Computed values

tetragonal MgAu₂GeO₄ [I4̄] | r²SCAN | volumetric mass density 8.258 g/cm³ | ⟨dNN⟩ 1.943 angstrom | lattice parameter a 5.054 angstrom | cell length c 8.737 angstrom | mean Au-site bond distance (CN = 4) 2.408 angstrom
orthorhombic stannous sulfide [Cmc2₁] | HSE06 | calculated min. direct gap 1.570 eV [lab value: SnS (orthorhombic, Pnma): smallest direct gap 1.3 eV (approximate)]
tetragonal Heusler Rh₂FeSb | PBEsol+DMFT | highest long-lived on-site d-electron moment in the paramagnetic (PM) phase 2.693 Bohr magnetons | maximum short-time (τ = 0) d-shell moment 2.847 Bohr magnetons
RuNi4 [R-3m] | r2SCAN+rVV10 (remark: doubtful) | total magnetic moment per atom 0.64 μB/atom
Mn4Ru2Al3Ga3 [I4/mmm] | optB88-vdW | total magnetic moment per atom 0.84 μB/atom
BaScAgTe2Se [Cmcm] | r²SCAN | average distance between Te and its 3 nearest neighbours 2.909 angstrom
hexagonal Sc₂Ni₂GeSi [P6̄m2] | PET-OMat-S (machine-learned potential) | heat of formation -0.78 eV atom⁻¹
rhombohedral In₃Ga₂As₂P₃ [R3m] | GGA-PBEsol (remark: doubtful) | c-axis κ_lat at 300 K 11.39 W/(m·K)
ScPdGa5 [P4/mmm] | WC | D(E) averaged from about 0.2 eV below to about 0.2 eV above EF 0.339 states/eV per atom
tetragonal Sr₂SSe [P4/mmm] | r²SCAN | lowest optical phonon frequency at Γ (imaginary shown as negative) 76.75 cm⁻¹ | average lattice thermal conductivity at 300 K 8.251 W/(m·K) | lattice thermal conductivity κ⊥ (normal to c) at 300 K 8.430 W/(m·K) | c-axis κ_lat at 300 K 7.894 W/(m·K) | average lattice thermal conductivity of the isotopically pure crystal at 300 K 8.420 W/(m·K)
ilmenite-type calcium metastannate, (0001) plane strained biaxially by +1% | DD-RSH-CAM | calculated min. direct gap 6.465 eV
orthorhombic LaAgPt₂Zn₂ [Cccm], at the lattice parameters of LaAgPt₂Al₂ | PET-OMAD-S (machine-learned potential) | lowest optical phonon frequency at Γ (imaginary shown as negative) -42.24 cm⁻¹